First-principles data

interstitial carbon close to the interface of SiO₂ with the (11̄00) face of 4H-SiC, 5.1 Å into the amorphous SiO2 from interface 2, bonded to 1 O + 1 Si at charge +2, bonded to 1 O + 2 Si at charge -2; HISS (remark: one site in one model; one charge is only metastable; includes a wider rearrangement of the stack; its depth differs with its charge; the same calculation in HSE06 missed its lab check); Fermi level above the 4H-SiC VBM at which charge states 0 and -1 have equal formation energy: 4.02 eV; Fermi level above the 4H-SiC VBM at which charge states -1 and -2 have equal formation energy: 5.12 eV